Simulation summary

According to r²SCAN, MoRu3 (P63/mmc, hexagonal) (remark: without LO-TO splitting) has a highest Γ-point phonon frequency of 238 cm⁻¹.
At the GGA-PBEsol level, Cs4AuLiAs2 (C2/m, monoclinic) (remark: without LO-TO splitting) shows a highest Γ-point phonon frequency of 444 cm⁻¹.
According to PET-OMat-S (machine-learned potential), arsenopyrite-type iridium pernitride (-1.5% uniaxial strain along [100]) (remark: without LO-TO splitting) has a highest Γ-point phonon frequency of 865 cm⁻¹.
According to MACE-MPA-0 (machine-learned potential), Au3P2 (P-4m2) (remark: without LO-TO splitting) has a highest Γ-point phonon frequency of 200 cm⁻¹.
According to GGA-PBEsol, Tl3FBr2 (Immm, orthorhombic) (remark: without LO-TO splitting) has a highest Γ-point phonon frequency of 149 cm⁻¹.
According to GGA-PBEsol, BiSbIn2O6 (Pmn21) (remark: without LO-TO splitting) has a highest Γ-point phonon frequency of 554 cm⁻¹.
At the r²SCAN level, Cs2Li2SeTe (P4mm, tetragonal) (remark: without LO-TO splitting) shows a highest Γ-point phonon frequency of 326 cm⁻¹.
At the HSE06 level, Co3Si (Pm-3m) (+1.5% biaxial strain in the (111) plane) (remark: without LO-TO splitting) shows a highest Γ-point phonon frequency of 304 cm⁻¹.
At the GGA-PBEsol level, AgInGa4S4Se4 (P-42m, tetragonal) (+1.5% shear strain between [110] and [001]) (remark: without LO-TO splitting) shows a highest Γ-point phonon frequency of 337 cm⁻¹.
According to r²SCAN, Y2GeS (R-3m, rhombohedral) (remark: without LO-TO splitting) has a highest Γ-point phonon frequency of 244 cm⁻¹.
According to HSE06, BaLaCuSe3 (Cmcm) (on the lattice of BaYCuSe3) (remark: without LO-TO splitting) has a highest Γ-point phonon frequency of 218 cm⁻¹.
At the r²SCAN level, In2Al3PAs4 (I-4m2, tetragonal) (+2.4% shear strain between [001] and [100]) (remark: without LO-TO splitting) shows a highest Γ-point phonon frequency of 412 cm⁻¹.